compound & space group & method & result \\
\hline
KGaCr$_{2}$O$_{8}$ & C2/m & r2SCAN & elastic constant (C11) 53.2 GPa; elastic constant (C12) 28.3 GPa; elastic constant (C13) 8.7 GPa; elastic constant (C22) 144 GPa; elastic constant (C23) 27.1 GPa; elastic constant (C33) 48.7 GPa \\
Zr$_{6}$ZnO & P-1 & r2SCAN & elastic constant (C11) 209 GPa; elastic constant (C12) 75.1 GPa; elastic constant (C13) 62.4 GPa; elastic constant (C22) 196 GPa; elastic constant (C23) 65.6 GPa; elastic constant (C33) 206 GPa \\
Sc$_{4}$TiAu$_{5}$ & P4/mmm & r2SCAN & elastic constant (C11) 152 GPa; elastic constant (C12) 104 GPa; elastic constant (C13) 105 GPa; elastic constant (C33) 152 GPa; elastic constant (C44) 54.5 GPa; elastic constant (C66) 57.7 GPa \\
La$_{6}$C$_{2}$O$_{3}$N & C2/m & r2SCAN & elastic constant (C11) 208 GPa; elastic constant (C12) 76.8 GPa; elastic constant (C13) 77.5 GPa; elastic constant (C22) 210 GPa; elastic constant (C23) 77.6 GPa; elastic constant (C33) 182 GPa \\
VMoTe$_{4}$ & P-6m2 & r2SCAN+rVV10 & elastic constant (C11) 112 GPa; elastic constant (C12) 35.2 GPa; elastic constant (C13) 10.6 GPa; elastic constant (C33) 41.5 GPa; elastic constant (C44) 14.8 GPa \\
RhPt$_{2}$Zn & Cmmm & r2SCAN & elastic constant (C44) 137 GPa; elastic constant (C55) 78.7 GPa; elastic constant (C66) 120 GPa \\
Mg$_{5}$InGa$_{6}$ & Immm & r2SCAN & elastic constant (C11) 89.5 GPa; elastic constant (C12) 35.2 GPa; elastic constant (C13) 35.8 GPa; elastic constant (C22) 95.7 GPa; elastic constant (C23) 38.8 GPa; elastic constant (C33) 81.8 GPa \\
kieserite-type NiSeO$_{4}$·H$_{2}$O & - & r2SCAN+U & elastic constant (C46) -6.7 GPa \\
Ag$_{2}$Zn$_{3}$ & I4/mmm & r2SCAN & elastic constant (C11) 139 GPa; elastic constant (C12) 76.0 GPa; elastic constant (C13) 103 GPa; elastic constant (C33) 103 GPa; elastic constant (C44) 63.3 GPa; elastic constant (C66) 45.4 GPa \\
LuAu$_{2}$ & I4/mmm & r2SCAN & elastic constant (C11) 152 GPa; elastic constant (C12) 103 GPa; elastic constant (C13) 88.8 GPa; elastic constant (C33) 232 GPa; elastic constant (C44) 44.3 GPa; elastic constant (C66) 84.4 GPa \\
Sc$_{4}$AsTe$_{3}$ & Cmmm & r2SCAN & elastic constant (C11) 122 GPa; elastic constant (C12) 29.1 GPa; elastic constant (C13) 62.4 GPa; elastic constant (C22) 150 GPa; elastic constant (C23) 28.9 GPa; elastic constant (C33) 124 GPa \\
Fr$_{3}$WH$_{7}$ & Fmm2 & r2SCAN & elastic constant (C44) 8.3 GPa; elastic constant (C55) 8.5 GPa; elastic constant (C66) 9.2 GPa \\
La$_{2}$PdCu & Amm2 & r2SCAN & elastic constant (C44) 7.7 GPa; elastic constant (C55) 17.5 GPa; elastic constant (C66) 13.1 GPa \\
MoCr$_{5}$ & Cmmm & r2SCAN & elastic constant (C11) 275 GPa; elastic constant (C12) 80.3 GPa; elastic constant (C13) 27.8 GPa; elastic constant (C22) 273 GPa; elastic constant (C23) 26.5 GPa; elastic constant (C33) 322 GPa \\
Ba$_{3}$AgZn$_{2}$ & P4/mmm & r2SCAN & elastic constant (C11) 40.1 GPa; elastic constant (C12) 15.0 GPa; elastic constant (C13) 15.0 GPa; elastic constant (C33) 39.8 GPa; elastic constant (C44) 14.7 GPa; elastic constant (C66) 16.0 GPa \\
CaSn(PO$_{4}$)$_{2}$ & C2/m & r2SCAN & elastic constant (C46) -11.9 GPa \\
Bi6MgO4(AsO4)4 & P-1 & r2SCAN & elastic constant (C44) 51.1 GPa; elastic constant (C55) 36.6 GPa; elastic constant (C66) 22.5 GPa; elastic constant (C14) 3.1 GPa; elastic constant (C15) -16.9 GPa; elastic constant (C16) -6.7 GPa \\
NaFe$_{2}$(HPO$_{4}$)(PO$_{4}$) & P-1 & r2SCAN+U & elastic constant (C45) 2.2 GPa; elastic constant (C46) 5.4 GPa; elastic constant (C56) 1.0 GPa \\
Na2HTeSO5F3 & P21/c & r2SCAN & elastic constant (C44) 19.8 GPa; elastic constant (C55) 18.7 GPa; elastic constant (C66) 16.3 GPa; elastic constant (C15) 6.8 GPa; elastic constant (C25) -2.7 GPa; elastic constant (C35) 4.7 GPa \\
Hf6Pt7Al16 & Fm-3m & r2SCAN & elastic constant (C11) 257 GPa; elastic constant (C12) 113 GPa; elastic constant (C44) 106 GPa \\
K$_{2}$PuCl$_{6}$ & P-1 & r2SCAN+rVV10 & elastic constant (C24) 0.5 GPa; elastic constant (C25) 0.5 GPa; elastic constant (C26) 0.3 GPa; elastic constant (C34) 2.1 GPa; elastic constant (C35) 0.7 GPa; elastic constant (C36) 0.3 GPa \\
Ca$_{3}$ScGa$_{4}$ & P4/mmm & r2SCAN & elastic constant (C11) 67.0 GPa; elastic constant (C12) 39.7 GPa; elastic constant (C13) 41.4 GPa; elastic constant (C33) 65.7 GPa; elastic constant (C44) 50.1 GPa; elastic constant (C66) 52.8 GPa \\
FePt$_{9}$Al$_{2}$ & P4/mmm & r2SCAN & elastic constant (C11) 343 GPa; elastic constant (C12) 203 GPa; elastic constant (C13) 201 GPa; elastic constant (C33) 346 GPa; elastic constant (C44) 117 GPa; elastic constant (C66) 120 GPa \\
NiCuAuIn & F-43m & r2SCAN & elastic constant (C11) 154 GPa; elastic constant (C12) 146 GPa; elastic constant (C44) 78.3 GPa \\
MnSb$_{4}$Se$_{7}$ & C2/m & r2SCAN+rVV10 & elastic constant (C44) 9.8 GPa; elastic constant (C55) 15.4 GPa; elastic constant (C66) 39.4 GPa; elastic constant (C15) -0.3 GPa; elastic constant (C25) 0.5 GPa; elastic constant (C35) 1.4 GPa \\
Zr$_{3}$PtS & Cmcm & r2SCAN & elastic constant (C44) 56.5 GPa; elastic constant (C55) 61.4 GPa; elastic constant (C66) 68.6 GPa \\
ZnNiGe$_{2}$O$_{6}$ & C2/c & r2SCAN+U & elastic constant (C11) 216 GPa; elastic constant (C12) 82.4 GPa; elastic constant (C13) 82.4 GPa; elastic constant (C22) 193 GPa; elastic constant (C23) 108 GPa; elastic constant (C33) 266 GPa \\
Ag$_{2}$TeO$_{5}$ & Cc & r2SCAN & elastic constant (C11) 148 GPa; elastic constant (C12) 61.0 GPa; elastic constant (C13) 94.9 GPa; elastic constant (C22) 173 GPa; elastic constant (C23) 25.2 GPa; elastic constant (C33) 142 GPa \\
MnO(SeO$_{4}$) & C2/c & r2SCAN+U & elastic constant (C46) 7.5 GPa \\
BaCaAl4 & P-3m1 & r2SCAN & elastic constant (C11) 103 GPa; elastic constant (C12) 25.0 GPa; elastic constant (C13) 26.0 GPa; elastic constant (C33) 85.8 GPa; elastic constant (C44) 30.1 GPa; elastic constant (C14) -4.7 GPa \\
Gd$_{2}$Ni$_{2}$In & Cmmm & r2SCAN & elastic constant (C11) 113 GPa; elastic constant (C12) 68.0 GPa; elastic constant (C13) 68.2 GPa; elastic constant (C22) 124 GPa; elastic constant (C23) 53.3 GPa; elastic constant (C33) 112 GPa \\
La2W2O9 & P-1 & r2SCAN & elastic constant (C24) 15.3 GPa; elastic constant (C25) -2.6 GPa; elastic constant (C26) -26.8 GPa; elastic constant (C34) 9.3 GPa; elastic constant (C35) 2.5 GPa; elastic constant (C36) -7.9 GPa \\